Computed values

compound  space group  system  theory  quadrupole splitting (Au) [mm/s]  field gradient Vzz (Au) [×10²¹ V/m²]  field gradient's asymmetry (Au)
monoclinic PtAu2F8  No. 14  197Au Mössbauer spectrum  r²SCAN  -2.41  -22.6  0.16